Computed values

* a single Cu adatom on Pt(111) with a quarter monolayer of O: r²SCAN+rVV10 (remark: the program warned about an electronic state; the added element's arrangement is assumed) dTS(ad–Pt), shortest, lowest-barrier hop 2.42 angstrom, transition-state height above the clean surface's topmost atom, for the lowest-barrier hop 0.77 angstrom, Bader charge at the transition state for the most favourable hop 0.45 e, absolute Hirshfeld spin moment of the adatom at the saddle point of the easiest hop 0.00 Bohr magnetons